First-principles data

[r2SCAN+rVV10] antipolar orthorhombic (Pbca) ZrO2 with Mg on 3.12% of the cation sites and compensating vacancies on 1.56% of the O sites, clamped to the polar phase's (111) plane at 0% biaxial strain, in its own lowest orientation, one quasi-random Zr31MgO63 cell: effective coordination number of Mg = 5.9, mean bond length of Mg = 2.136 Å, effective coordination number of Zr = 6.7, mean bond length of Zr = 2.148 Å, effective coordination number of O = 3.4, mean bond length of O = 2.147 Å
[r2SCAN+rVV10] monoclinic HfO2, space group P21/c, doped with magnesium (6.25% of cation sites) and containing 3.12% compensating oxygen vacancies, Hf30Mg2O62 SQS supercell, one configuration, matched to the polar phase's (001) plane at 0% biaxial strain, own lowest-energy orientation: effective coordination number of Mg = 5.7, mean bond length of Mg = 2.101 Å, effective coordination number of Hf = 6.6, mean bond length of Hf = 2.118 Å, effective coordination number of O = 3.4, mean bond length of O = 2.118 Å
[r2SCAN+rVV10] t-phase HfO2 (P42/nmc) with 3.12% Mg (cation-site basis) and 1.56% compensating O vacancies (O-site basis), Hf31MgO63 SQS supercell, one configuration, matched to the polar phase's (001) plane at 0% biaxial strain, own lowest-energy orientation (remark: the tetragonal cell is distorted, and is tetragonal only on average; the atoms moved further after the cell was relaxed, which leaves some stress): effective coordination number of Mg = 4.9, mean bond length of Mg = 2.067 Å, effective coordination number of Hf = 6.5, mean bond length of Hf = 2.125 Å, effective coordination number of O = 3.3, mean bond length of O = 2.125 Å
[r2SCAN+rVV10] Mg-Ti co-doped wurtzite Al0.67Sc0.33N with 8.33% Mg and 8.33% Ti on the cation sites, 0 GPa, Al24Sc16Ti4Mg4N48 quasirandom supercell, single configuration: effective coordination number of Mg = 3.9, mean bond length of Mg = 2.075 Å, effective coordination number of N = 3.7, mean bond length of N = 1.962 Å
[r2SCAN+rVV10] Mg-Ti co-doped wurtzite Al0.75Sc0.25N with 8.33% Mg and 8.33% Ti on the cation sites, 0 GPa, Al28Sc12Ti4Mg4N48 quasirandom supercell, single configuration: effective coordination number of Mg = 3.9, mean bond length of Mg = 2.069 Å, effective coordination number of N = 3.8, mean bond length of N = 1.943 Å
[r2SCAN+rVV10] polar o-Hf0.5Zr0.5O2 with 6.25% of the cations replaced by Mg and 3.12% of the O sites left vacant as compensation, (001) film, -2% epitaxial strain, one Hf15Zr15Mg2O62 SQS supercell: effective coordination number of Mg = 5.2, mean bond length of Mg = 2.058 Å, effective coordination number of Hf = 6.7, mean bond length of Hf = 2.109 Å, effective coordination number of Zr = 6.6, mean bond length of Zr = 2.128 Å